Simulation summary

crystal  system  functional  remark  log10 of the equilibrium fractional coverage by the intact molecule at 250 °C, ignoring reactions
pristine Ru(10-10)  tetrakis(dimethylamido)hafnium adsorbed, 0.92 nm² supercell, gas pressure 10 Pa  transition-state theory on optB88-vdW//r2SCAN+rVV10  not checked against measurements; crowded by its periodic images; its electronic state is in doubt; r2SCAN+rVV10's magnetism here may be an artefact  0.0
H-terminated Si(100)-(2×1), one H per surface dimer atom  bis(tert-butylimido)bis(dimethylamido)molybdenum adsorbed, 2.36 nm² supercell, gas pressure 10 Pa  transition-state theory on optB88-vdW//r2SCAN+rVV10  not checked against measurements  -7.9
hydroxylated (-111) surface of monoclinic HfO<sub>2</sub> with terminal and bridging OH coverages of 2.3 and 2.3 nm⁻², respectively  bis(ethylcyclopentadienyl)ruthenium adsorbed, 1.31 nm² supercell, gas pressure 10 Pa  transition-state theory on rev-vdW-DF2//r2SCAN+rVV10  not checked against measurements  -6.3
amorphous SiO2 with 4.1 OH per nm²  tetrakis(dimethylamido)molybdenum adsorbed on a full inhibitor layer of bis(dimethylamino)dimethylsilane (bound by SiMe2(NMe2)2 + H* → SiC4H12N* + C2H7N; 2.1 per nm²), 1.45 nm² cell, gas at 10 Pa  transition-state theory on HSE06-D3(BJ)//r2SCAN+rVV10  not checked against measurements; one patch of a glass that a learned potential made; the slab has a lower form; with estimated vibrations  -9.1
pristine TiN(100)  Mo(CO)6 adsorbed on a full inhibitor layer of hexafluoroacetylacetone (enol) (bound by Hhfac → C5HO2F6* + ½ H2; 2.8 per nm²), 1.78 nm² supercell, gas pressure 10 Pa  transition-state theory on r2SCAN+rVV10  not checked against measurements; its electronic state is in doubt; with estimated vibrations  -8.9
bare Mo(110)  Si(NCO)4 adsorbed on a full inhibitor layer of butanethiol (bound by BuSH → C4H9S* + ½ H2; 5.9 per nm²), 1.54 nm² cell, gas at 10 Pa  transition-state theory on optB88-vdW//r2SCAN+rVV10  not checked against measurements; its electronic state is in doubt; with estimated vibrations  -8.8
amorphous Al2O3 with 7.2 OH per nm², carrying the product of O-H* + RuCpEt(CO)2 → O-RuEt(CO)2* + CpH  H2 adsorbed, 1.11 nm² supercell, gas pressure 10 Pa  transition-state theory on HSE06-D3(BJ)//r2SCAN+rVV10  not checked against measurements; one patch of a glass that a learned potential made; the precursor's own reaction is doubtful; the slab has a lower form  -7.4
bare Cu(111)  tetrakis(dimethylamido)hafnium adsorbed on a full inhibitor layer of butanoic acid (bound by nPrCOOH → C4H7O2* + ½ H2; 6.1 per nm²), less one molecule per cell,, 1.48 nm² cell, gas at 10 Pa  transition-state theory on rev-vdW-DF2//r2SCAN+rVV10  not checked against measurements; with estimated vibrations  -11.1